{"formula": "MoSb2", "sg": "Pnnm, no. 58", "xc": "LDA", "mean atomic volume [Å³ per atom]": 22.9}